Simulation summary

According to DFT-r2SCAN, VCuZn [I4mm, tetragonal] has a main component V<sub>zz</sub> of the EFG tensor at V of 1.42 ×10²¹ V/m², a η<sub>Q</sub>(V) of 0.10, a V NQCC (absolute value) of 1.79 MHz, a highest V NQR frequency of 0.383 MHz, a main component V<sub>zz</sub> of the EFG tensor at Cu of -0.21 ×10²¹ V/m² and a η<sub>Q</sub>(Cu) of 0.23.
At the r2SCAN+rVV10 level, In<sub>2</sub>TeSe<sub>4</sub> [I4/m, tetragonal] shows an occupation n_5s per In atom of 1.0, an In 5s-band center vs. VBM (occupied states) of -5.75 eV, an occupation n_5p per In atom of 1.6, an occupation n_5s per Te atom of 2.0, a Te 5s-band center vs. VBM (occupied states) of -9.96 eV and an occupation n_5p per Te atom of 3.7.
At the r2SCAN+U+rVV10 level, KNiIrBr<sub>6</sub> [P312, trigonal] shows an occupation n_4p per Br atom of 5.4 and a Br 4p-band center vs. VBM (occupied states) of -2.72 eV.
At the DFT-r2SCAN level, VMn<sub>2</sub>Ga<sub>5</sub> [I4/mmm, tetragonal] shows a reflectance dip wavelength of 420 nm and a reflectivity at the dip of 48 %.
At the DFT-r2SCAN level, CuGa2Al [P21/m] shows an occupation n_3d per Cu atom of 9.7, an occupied Cu 3d band center relative to the Fermi level of -4.15 eV, an occupation n_4s per Ga atom of 1.1, an occupied Ga 4s band center relative to the Fermi level of -6.63 eV, an occupation n_4p per Ga atom of 2.3 and an occupied Ga 4p band center relative to the Fermi level of -4.30 eV.
At the r2SCAN+U shifted to the HSE06 gap level, CaNiF6 [R-3] shows a direct absorption edge (α = 1 μm⁻¹) of 4.53 eV, a calculated absorption onset energy minus bandgap of 0.12 eV, a direct absorption edge (α = 10 μm⁻¹) of 4.74 eV, a coefficient of direct absorption for 589 nm light of 0.00 per μm and an ideal PCE at 0.5 μm absorber thickness (direct transitions only) of 0.0 %.
According to DFT-r2SCAN, Sr<sub>2</sub>LaRh<sub>9</sub> [R-3m, rhombohedral] has a product of resistivity and electron mean free path along the least favourable axis of 30.0 ×10⁻¹⁶ Ω m².
At the DFT-r2SCAN level, Hf<sub>3</sub>V<sub>2</sub>Ga<sub>3</sub> [P6<sub>3</sub>/mcm, hexagonal] shows a shortest V–V bond length of 2.64 Å, a minimum V–Ga interatomic distance of 2.71 Å and a minimum Hf–Ga interatomic distance of 2.72 Å.
At the DFT-r2SCAN level, Y<sub>3</sub>ScRh<sub>8</sub> [R3m, rhombohedral] shows an Y 4d partial density of states at the Fermi level per eV per Y atom of 0.34, a Sc 3d partial density of states at the Fermi level per eV per Sc atom of 0.39 and a Rh 4d partial density of states at the Fermi level per eV per Rh atom of 0.51.
At the r2SCAN+SOC level, Tl<sub>3</sub>Y<sub>2</sub>SbS<sub>6</sub> [C2/m, monoclinic] shows a r²SCAN energy gap with spin-orbit interaction of 1.03 eV.
According to DFT-r2SCAN, Ba<sub>3</sub>Zn<sub>2</sub>Ga<sub>3</sub> [C2/m, monoclinic] has a volume-normalized absorption cross section of a small nanosphere in water (400–700 nm) of 26 μm²/μm³ and a volume-normalized absorption cross section of a small nanosphere in water (700–1350 nm) of 6.3 μm²/μm³.
At the r2SCAN+rVV10 level, Sr<sub>2</sub>Pd<sub>2</sub>Sb [C2/c, monoclinic] shows a 46 component of the elastic stiffness tensor in Voigt notation of 3.2 GPa.